Simulation summary

oxygen vacancy in amorphous InGaZnO4 (cooling rate 3 K/ps), 168-atom sample no. 4 by r²SCAN + transition-state theory (remark: a learned potential made the glass; not checked against measurements) → log D (base 10, D in cm²/s) at 300 °C with EF pinned at the CBM and trapping in the 0 charge state -19.3